DFT results

[r2SCAN+rVV10] KSO2Br (Pmmn): electron effective mass along the a axis = 0.28 mₑ, effective electron mass in the b direction = 7.5 mₑ